Calculated properties

Compound, Case, Theory, Remark, Result
"near-interfacial V_O defect with one N atom added, a-Al₂O₃ on a-InGaZnO₄", distance from interface 1 into the amorphous InGaZnO₄: 6.4 Å, r2SCAN, one site in one model; the glass itself may hold the carrier; includes a wider rearrangement of the stack; the same calculation in HSE06 missed its lab check, (+3/+2) charge transition level above the VBM of amorphous InGaZnO₄ 1.23 eV; (+2/-1) charge transition level above the VBM of amorphous InGaZnO₄ 1.39 eV
W_Ga with added H near the a-SiO₂/a-InGaZnO₄ interface, distance from interface 1 into the amorphous InGaZnO₄: 2.7 Å, HISS, one site in one model; a metastable level in HSE06; the glass itself may hold the carrier; includes a wider rearrangement of the stack; the same calculation in HSE06 missed its lab check, (+2/+1) charge transition level above the VBM of amorphous InGaZnO₄ 3.08 eV
an O vacancy near the interface of amorphous HfO2 on amorphous InGaZnO4, 1.0 Å into the amorphous InGaZnO4 from interface 1, TASK, one site in one model; a metastable level in HSE06; the glass itself may hold the carrier; the same calculation in HSE06 missed its lab check, (+1/0) charge transition level above the VBM of amorphous InGaZnO₄ 1.68 eV